Simulation summary

cubic In2AuPd (Fm-3m) by BEEF-vdW → elastic stiffness coefficient c44 15.40 GPa, ν_H 0.444, longitudinal sound speed in the polycrystalline material 2.836 km/s, polycrystalline shear wave velocity 0.899 km/s, Debye temperature from elastic wave velocities 112.3 K
Sc4AuGa3 (P4/mmm) by PET-MAD-S 1.6 (machine-learned potential) → elastic stiffness coefficient c44 46.17 GPa, ν_H 0.341, longitudinal sound speed in the polycrystalline material 4.293 km/s, polycrystalline shear wave velocity 2.111 km/s, Debye temperature from elastic wave velocities 264.4 K
tetragonal ordered In0.5Ga0.5As0.25Sb0.75 (P-4m2) by DFT (PBEsol) → elastic stiffness coefficient c44 33.60 GPa, ν_H 0.277, Vickers hardness H_V from an empirical formula 3.948 GPa, longitudinal sound speed in the polycrystalline material 3.884 km/s, polycrystalline shear wave velocity 2.159 km/s, Debye temperature from elastic wave velocities 230.5 K
hexagonal SnPdLa (P-6m2) by MACE-MPA-0 (machine-learned potential) → elastic stiffness coefficient c44 32.87 GPa, ν_H 0.331, longitudinal sound speed in the polycrystalline material 3.560 km/s, polycrystalline shear wave velocity 1.791 km/s, Debye temperature from elastic wave velocities 203.3 K
Mg3Ir2ZnSi2 (P3m1) by PET-OMat-S (machine-learned potential) → elastic stiffness coefficient c44 67.95 GPa, ν_H 0.246, longitudinal sound speed in the polycrystalline material 5.317 km/s, polycrystalline shear wave velocity 3.086 km/s, Debye temperature from elastic wave velocities 401.6 K
tetragonal TiSi2C3 (I-4m2) by MACE-MPA-0+D3(BJ) (machine-learned potential) → elastic stiffness coefficient c44 102.8 GPa, ν_H 0.327, longitudinal sound speed in the polycrystalline material 8.951 km/s, polycrystalline shear wave velocity 4.536 km/s, Debye temperature from elastic wave velocities 677.9 K
Y2In2AlN5 (R-3m) by MACE-MPA-0 (machine-learned potential) → elastic stiffness coefficient c44 81.70 GPa, ν_H 0.299, longitudinal sound speed in the polycrystalline material 6.356 km/s, polycrystalline shear wave velocity 3.402 km/s, Debye temperature from elastic wave velocities 483.9 K
tetragonal ordered CdSn0.5Si0.5Sb2 (I-42m) by MACE-MPA-0 (machine-learned potential) → elastic stiffness coefficient c44 15.06 GPa, ν_H 0.369, longitudinal sound speed in the polycrystalline material 3.156 km/s, polycrystalline shear wave velocity 1.436 km/s, Debye temperature from elastic wave velocities 148.9 K
rhombohedral strontium zincate (R-3m) by SevenNet-0 (machine-learned potential) → elastic stiffness coefficient c44 5.43 GPa, ν_H 0.371
tetragonal ZnPtRhTa (I-4m2) by PET-OMat-S (machine-learned potential) → elastic stiffness coefficient c44 90.05 GPa, ν_H 0.340
cubic TiY3O (Pm-3m) by DFT (PBEsol) → elastic stiffness coefficient c44 56.12 GPa, maximum local spin moment 0.793 Bohr magnetons, ν_H 0.255, longitudinal sound speed in the polycrystalline material 4.931 km/s, polycrystalline shear wave velocity 2.829 km/s, Debye temperature from elastic wave velocities 339.1 K
LaInS2 (R3m) by PET-OMAD-S (machine-learned potential) → elastic stiffness coefficient c44 13.64 GPa, ν_H 0.376, longitudinal sound speed in the polycrystalline material 3.392 km/s, polycrystalline shear wave velocity 1.513 km/s, Debye temperature from elastic wave velocities 168.9 K
tetragonal ordered Sn0.5Ge0.25Si0.25 (P-4m2) by DFT-LDA → elastic stiffness coefficient c44 43.11 GPa, ν_H 0.257, Vickers hardness H_V from an empirical formula 5.167 GPa, longitudinal sound speed in the polycrystalline material 4.520 km/s, polycrystalline shear wave velocity 2.587 km/s, Debye temperature from elastic wave velocities 283.6 K
tetragonal AlGa2CuLa (I-4m2) by PET-OMat-S (machine-learned potential) → elastic stiffness coefficient c44 52.18 GPa, ν_H 0.248, longitudinal sound speed in the polycrystalline material 4.756 km/s, polycrystalline shear wave velocity 2.752 km/s, Debye temperature from elastic wave velocities 338.3 K
hexagonal W3TiCN3 (P-6m2) by PET-OMAD-S (machine-learned potential) → elastic stiffness coefficient c44 220.8 GPa, ν_H 0.243, longitudinal sound speed in the polycrystalline material 6.824 km/s, polycrystalline shear wave velocity 3.978 km/s, Debye temperature from elastic wave velocities 610.9 K
hexagonal LiYO2 (P6_3/mmc) by MACE-MPA-0 (machine-learned potential) → elastic stiffness coefficient c44 2.44 GPa, ν_H 0.385
trigonal ordered Ga0.25Al0.75As0.75Sb0.25 (P3m1) by PET-MAD-S 1.6 (machine-learned potential) → elastic stiffness coefficient c44 29.67 GPa, ν_H 0.262, Vickers hardness H_V from an empirical formula 5.349 GPa, longitudinal sound speed in the polycrystalline material 5.104 km/s, polycrystalline shear wave velocity 2.900 km/s, Debye temperature from elastic wave velocities 330.5 K
Ge5SSe3Te (R3m) by PET-OMAD-S (machine-learned potential) → elastic stiffness coefficient c44 36.69 GPa, ν_H 0.256, longitudinal sound speed in the polycrystalline material 3.693 km/s, polycrystalline shear wave velocity 2.115 km/s, Debye temperature from elastic wave velocities 248.6 K
rhombohedral ZnAgSrBa (R3m) by SevenNet-l3i5 (machine-learned potential) → elastic stiffness coefficient c44 2.02 GPa, ν_H 0.337, longitudinal sound speed in the polycrystalline material 2.380 km/s, polycrystalline shear wave velocity 1.181 km/s, Debye temperature from elastic wave velocities 116.9 K
tetragonal AlGa6La (P4/mmm) by PET-MAD-S 1.6 (machine-learned potential) → elastic stiffness coefficient c44 42.03 GPa, ν_H 0.346, longitudinal sound speed in the polycrystalline material 4.155 km/s, polycrystalline shear wave velocity 2.015 km/s, Debye temperature from elastic wave velocities 249.3 K
tetragonal Al2ZnAu3 (P4/mmm) by MACE-MPA-0 (machine-learned potential) → elastic stiffness coefficient c44 31.49 GPa, ν_H 0.425, longitudinal sound speed in the polycrystalline material 3.427 km/s, polycrystalline shear wave velocity 1.240 km/s, Debye temperature from elastic wave velocities 165.2 K
BiAuTe2 (R-3m) by PET-OMat-S (machine-learned potential) → elastic stiffness coefficient c44 6.06 GPa, ν_H 0.380
trigonal ordered Cd0.25Hg0.25Zn0.5Se (P3m1) by DFT (PBEsol) → elastic stiffness coefficient c44 15.74 GPa, ν_H 0.349, longitudinal sound speed in the polycrystalline material 3.612 km/s, polycrystalline shear wave velocity 1.740 km/s, Debye temperature from elastic wave velocities 198.3 K
trigonal Al3NP2 (P3m1) by DFT (PBEsol) → elastic stiffness coefficient c44 41.89 GPa, ν_H 0.300, Vickers hardness H_V from an empirical formula 7.117 GPa, longitudinal sound speed in the polycrystalline material 8.003 km/s, polycrystalline shear wave velocity 4.275 km/s, Debye temperature from elastic wave velocities 554.7 K
cubic ZnCuScMg (F-43m) by optPBE-vdW → elastic stiffness coefficient c44 58.34 GPa, ħω_p (directional average) 5.122 eV, orientation-averaged ρλ product 11.18 10⁻¹⁶ Ω m², ν_H 0.271, longitudinal sound speed in the polycrystalline material 5.115 km/s, polycrystalline shear wave velocity 2.869 km/s
tetragonal In7NP6 (I-4m2) by GFN1-xTB (tight binding) → elastic stiffness coefficient c44 30.14 GPa, ν_H 0.338, Vickers hardness H_V from an empirical formula 3.690 GPa, longitudinal sound speed in the polycrystalline material 4.595 km/s, polycrystalline shear wave velocity 2.273 km/s, Debye temperature from elastic wave velocities 259.2 K
trigonal ThAg2Br6 (P-31m) by MACE-MPA-0+D3(BJ) (machine-learned potential) → elastic stiffness coefficient c44 5.72 GPa, ν_H 0.324
tetragonal Al2InMn (I4/mmm) by PET-OMat-S (machine-learned potential) → elastic stiffness coefficient c44 22.13 GPa, ν_H 0.348, longitudinal sound speed in the polycrystalline material 4.953 km/s, polycrystalline shear wave velocity 2.390 km/s, Debye temperature from elastic wave velocities 316.3 K
trigonal Cd4Hg2SeTe5 (P3m1) by DFT (PBEsol) → elastic stiffness coefficient c44 11.95 GPa, ν_H 0.354, longitudinal sound speed in the polycrystalline material 3.053 km/s, polycrystalline shear wave velocity 1.450 km/s, Debye temperature from elastic wave velocities 151.0 K
rhombohedral In7P5As2 (R3m) by SevenNet-l3i5+D3(BJ) (machine-learned potential) → elastic stiffness coefficient c44 28.26 GPa, ν_H 0.289, Vickers hardness H_V from an empirical formula 4.784 GPa, longitudinal sound speed in the polycrystalline material 4.634 km/s, polycrystalline shear wave velocity 2.523 km/s, Debye temperature from elastic wave velocities 281.3 K
tetragonal Ru2HfGe (P4/mmm) by DFT (r2SCAN) → elastic stiffness coefficient c44 103.7 GPa, ν_H 0.304, longitudinal sound speed in the polycrystalline material 5.412 km/s, polycrystalline shear wave velocity 2.873 km/s, Debye temperature from elastic wave velocities 387.6 K
TlCu2InCl6 (R-3) by PET-OMat-S (machine-learned potential) → elastic stiffness coefficient c44 4.35 GPa, ν_H 0.372, longitudinal sound speed in the polycrystalline material 2.603 km/s, polycrystalline shear wave velocity 1.176 km/s, Debye temperature from elastic wave velocities 128.9 K